First-principles data

## I6Mg2Mn (No. 162)
LDA+U results
largest atomic spin magnetic moment: 4.551 μ_B

## YNi2Cu4 (I4/mmm), (101) surface, 11.3 Å film
LDA results
remark: doubtful: it includes the strain energy of another functional's geometry
specific surface energy: 2.05 J/m^2

## AuSr2Zn3 (No. 69), neutral Sr interstitial (Sr_{i}), supercell size: 36 atoms
r2SCAN results
DOS within ~0.4 eV of EF: 0.593 states/eV per atom

## cubic antiperovskite Ca3OSi, Si-site P (PSi), 1-in-7 replacement
HSE06 results
remark: doubtful: it includes the strain energy of another functional's geometry
energy of substitution: -0.56 eV

## Hf2MoRu (P4/mmm), (110) surface, 9.1 Å film
r2SCAN results
DOS within ~0.2 eV of EF: 1.123 states/eV per atom

## Ga3Re(100) (No. 136), 6.5 Å thin film
PBEsol results
average nearest-neighbour interatomic distance: 2.489 Å
height difference between the highest and lowest nuclei in the film: 5.393 Å
smallest interatomic separation: 2.345 Å

## CoGaPtTi (No. 160), neutral Ga vacancy (VGa), 32-atom supercell, referenced to the pure elements
PBEsol results
defect formation enthalpy ΔHf: 2.72 eV

## HfS2SnTe2 (No. 8), Te-site Se (SeTe) (site 3 of 3), 1-in-12 replacement
PET-OMat-S (machine-learned potential) results
energy of substitution: -0.59 eV

## CaPb4S5 (I4/m), neutral S vacancy (next to 1 Ca and 5 Pb), 30-atom cell
AM05 results
calculated maximum bandgap in the neighbourhood of the Fermi energy: 0.588 eV
calculated energy gap between occupied and unoccupied states: 0.588 eV

## Al5InSb6 (No. 156), In-site Pb (PbIn), 1-in-4 replacement
B3PW91 results
remark: doubtful
net spin magnetic moment per cell: 0.500 μ_B
largest atomic spin magnetic moment: 0.105 μ_B

## Fe2Ni5Pt2, film with its surfaces parallel to the (100) planes, approximately 12 Å thick, indexed in the ordered unit cell, with Mn on the outermost Ni sites
HSE06 results
net spin moment: 1.96 μB per atom

## Ge7Se8Sn (No. 6), Ge-site In (InGe) (site 5 of 7), 1-in-14 replacement
r2SCAN+rVV10 results
unit cell dimension a: 9.172 Å
lattice parameter b: 3.834 Å
c lattice constant: 10.98 Å
average distance from the impurity site to the 3 nearest atoms: 2.776 Å
relative variation of the volume per atom: 0.309 %